[r²SCAN+rVV10] Ba₂BN₂Br [R3̄m, #166]: atomic volume = 25.1 A^3/atom
[DFT (PBEsol)] Zr4NiP [P4/mcc]: atomic volume = 17.9 A^3/atom
[r2SCAN meta-GGA] ZrNiAu [Pnma, #62]: D_calc = 11.59 g/cm³, energy above the lowest-energy combination of other phases = 62 meV per atom, cohesive energy (E_coh) = 5.09 eV per atom, DOS at E_F = 0.57 per eV per atom
[r2SCAN meta-GGA] Gd₃CuO₆ [P1̄, #2]: D_calc = 7.85 g/cm³, energy above the lowest-energy combination of other phases = 14 meV per atom, cohesive energy (E_coh) = 6.27 eV per atom
[r2SCAN meta-GGA] Sr2Pt7Ga12 [P-6]: modulus of rigidity (G) = 41 GPa, modulus of elasticity = 111 GPa
[r2SCAN meta-GGA] Mn₂Co₂GaGe (1 0 2) surface [Pmc2₁, #26]: surface formation energy = 1.48 J/m2
[r2SCAN meta-GGA] Mn₃Co₄Si [Im3̄m, #229]: D_calc = 7.96 g/cm³, energy above the lowest-energy combination of other phases = 54 meV per atom, cohesive energy (E_coh) = 4.43 eV per atom, DOS at E_F = 0.43 per eV per atom
[r²SCAN+rVV10] Sb4As3Se [Pm]: atomic volume = 25.7 A^3/atom
[r2SCAN meta-GGA] DyRhGe [Pnma, #62]: atomic volume = 18.6 A^3/atom
[G0W0 from r²SCAN (with r²SCAN's spin-orbit coupling added)] Ga₂SiS [I4̄2d, #122]: minimum vertical band gap from one-shot GW with spin-orbit coupling = 2.32 eV, calculated E_g,dir − E_g (G0W0+SOC) = 0.08 eV
[r2SCAN meta-GGA] MnCoGe₄ [I4/m, #87], V_{Mn}⁰: vacancy-induced Δμ_tot = 3.35 μ_B
[r²SCAN+rVV10] Ag₅Hg [Cmmm, #65]: D_calc = 11.66 g/cm³, energy above the lowest-energy combination of other phases = -1 meV per atom, cohesive energy (E_coh) = 2.77 eV per atom, DOS at E_F = 0.26 per eV per atom
[r²SCAN+rVV10] Y₃GeS₂ [P3̄m1, #164]: atomic volume = 22.6 A^3/atom
[r2SCAN meta-GGA] ordered Sc₂Ge₁.₈₇₅Si₀.₁₂₅O₇ [R3̄m, #166]: magnetization M = 0.00 μB/atom
[r2SCAN meta-GGA] AcZn (1 1 0) surface [Pm3̄m, #221]: E_vac − E_F = 2.97 eV
[DFT (PBEsol)] ordered LiSn₀.₅Si₀.₅S₂ [I4̄2m, #121]: surface energy weighted by Wulff facet area fractions = 0.327 J/m2, area fraction of the dominant facet family in the Wulff shape = 83 %, degree of flatness of the equilibrium particle shape = 1.05, elongation of the equilibrium crystal shape = 1, particle sphericity from the Wulff construction = 0.90, formation energy at a particle size of 5 nm = -0.868 eV per atom
[HSE06 hybrid DFT] KClO4 [Pnma]: calculated minimum vertical gap between the valence and conduction bands = 8.04 eV [experimental value: band gap 6.0 eV (approximate value)]
[r2SCAN meta-GGA] La₂Ir₄ZnGe₃ (1 0 3) surface [P4̄m2, #115]: surface formation energy = 1.39 J/m2
[r2SCAN meta-GGA] Ba₄GaGe₃ [Pmm2, #25]: formation energy from the elements = -0.67 eV per atom
[DD-RSH-CAM] ZnAlSbTe [R3m, #160]: calculated band gap energy E_g from DD-RSH-CAM = 2.30 eV
[r²SCAN with the RPA's correction] monoclinic HfO2 [P21/c], neutral O vacancy: RPA-corrected E_f(V_O) = 6.92 eV
[r2SCAN meta-GGA] Pd₇Se₂ (1 1 3) surface [P2₁/c, #14]: E_vac − E_F = 4.99 eV
[r²SCANh] Li15CuTa16O48 [P-1]: formation energy from the elements = -2.82 eV per atom
[HSE06+D3] Cu₂HgIn₂S₅ [C222₁, #20]: formation energy from the elements = -0.54 eV per atom